Calculated properties

compound  space group  system  functional  remark  formation energy [eV]
BaMg₂Sb₂  I4/mmm  neutral Sb vacancy, 45-atom cell, from the pure elements  DFT (LDA)  doubtful: it includes the strain energy of another functional's geometry  2.55